{"formula": "reaction IF4(g) → IF3(g) + F(g)", "xc": "r²SCAN-D4//ωB97X-D3(BJ)", "remark": "not checked against measurements", "D_0 [eV]": 2.25}